BaLaO (#129) by DFT-r2SCAN → shear modulus 13 GPa, modulus of elasticity 33 GPa